Computed values

aluminum-doped TiO2 anatase (2 Al in place of titanium and 1 vacant oxygen site in 8 formula units), lowest arrangement found, stress-free, space group P-1, the ideal anatase cell's axes a ≤ b, single domain at 0 K and fixed strain / r²SCAN+rVV10 with PBEsol's Born charges and ε∞ (remark: this method missed its lab check; the anatase cell is partly reconstructed; a lower form of the anatase cell exists) / lowest principal static k-value: 14.2 / second-largest principal static dielectric constant: 18.6 / static dielectric constant κ along the highest-permittivity principal axis: 22.5
perovskite BaTiO3 with 1 Hf for Ti in 8 formula units, stress-free, space group R3m, pseudocubic axes a ≤ b ≤ c, single domain at 0 K and fixed strain / LDA (remark: the same calculation in r2SCAN+rVV10 missed its lab check; the cell is polar, so this may be a frozen ferroelectric's response) / lowest principal static k-value: 40.3 / second-largest principal static dielectric constant: 65.9 / static dielectric constant κ along the highest-permittivity principal axis: 65.9
rutile cell of 8 TiO2 formula units in which tellurium replaces 4 of the titanium atoms, one quasi-random cell, stress-free, space group P1, the ideal rutile cell's axes a ≤ b, single domain at 0 K and fixed strain / r²SCAN+rVV10 with PBEsol's Born charges and ε∞ (remark: this method missed its lab check; functionals give different forms of the rutile cell; the cell is polar, so this may be a frozen ferroelectric's response; undoped rutile TiO2 comes out much too soft) / lowest principal static k-value: 29.7 / second-largest principal static dielectric constant: 40.0 / static dielectric constant κ along the highest-permittivity principal axis: 40.5
(In, Cl) co-doped rutile TiO2 with 1 In replacing Ti and 1 Cl replacing O in 8 formula units, lowest arrangement found, stress-free, space group Cm, the ideal rutile cell's axes a ≤ b, single domain at 0 K and fixed strain / PBEsol (remark: the same calculation in r2SCAN+rVV10 missed its lab check; the cell is polar, so this may be a frozen ferroelectric's response; undoped rutile TiO2 comes out much too soft) / lowest principal static k-value: 22.2 / second-largest principal static dielectric constant: 49.6 / static dielectric constant κ along the highest-permittivity principal axis: 176